Computed values

| Crystal | Symmetry | Case | Method | Result |
|---|---|---|---|---|
| ordered Cd0.8Hg0.2S | P3m1 | +1.6% uniaxial strain along [0001] | PET-OMAD-S (machine-learned potential) | atomic volume 25 Å³/atom |
| HfNbO7Y2 | Cm | - | r2SCAN | formation enthalpy -3.4 eV per atom |
| BiCuMn2Te4 | Cm | +4.5% biaxial strain in the (010) plane, other dimensions held | PBE | mean nearest-neighbour (NN) spacing 2.793 Å; shortest Bi nearest-neighbour distance 3.061 Å; largest Bi–ligand distance in the first coordination shell 3.220 Å |
| CNRuW | P-6m2 | at 9 GPa | PBEsol | atomic volume 10 Å³/atom |